Calculated properties

* Ag2CdSnSe4 (Pm): r2SCAN+rVV10 formation energy -0.33 eV per atom [measured: Ag2CdSnSe4 (orthorhombic, Cmc21): formation enthalpy = -300.8 kJ/mol (298 K, EMF)]
* Pt2Ti9N8 (R-3m): r²SCAN formation energy -1.75 eV per atom
* Zn5In4As4Te5 (Imm2): r2SCAN+rVV10 formation energy -0.45 eV per atom
* Bi2SnBr2 (R-3m): HSE06+D3 formation energy -0.39 eV per atom